Computed values

Crystal, Case, Method, Remark, Quadrupole coupling C_Q of ¹⁷O [MHz]
glassy InGaZnO4, "O atom (bonded to 1 In, 1 Ga and 1 Zn; 3.03 Å from the defect) at an O vacancy (charge 0; the missing O was bonded to 1 In and 3 Zn; nearest metals Zn at 1.6 Å, Zn at 1.8 Å, In at 1.9 Å, Zn at 2.5 Å and Ga at 3.3 Å)", HSE06 on r2SCAN geometries, such values missed their lab check; a learned potential made the glass, 4.99